1. amorphous Si<sub>3</sub>N<sub>4</sub> surface with 4.3 NH<sub>2</sub> and 4.3 NH groups per nm², as against an amorphous SiO<sub>2</sub> surface with 4.1 OH groups per nm², initial uptake of MoOF4 with no inhibitor, precursor pressure of 10 Pa: transition-state theory on r2SCAN+rVV10 (no better than guessing on published processes) (remark: this method missed its lab check on sticking probabilities; first steps on ideal surfaces, not a film's selectivity; one patch of a glass that a learned potential made; the slab has a lower form; this approach missed its lab check on selectivity) log10(R_Si<sub>3</sub>N<sub>4</sub>/R_SiO<sub>2</sub>) for uptake at 250 °C 0.0, log10(R_Si<sub>3</sub>N<sub>4</sub>/R_SiO<sub>2</sub>) for uptake at 400 °C 0.5, log10(R_Si<sub>3</sub>N<sub>4</sub>/R_SiO<sub>2</sub>) for uptake at 550 °C 1.0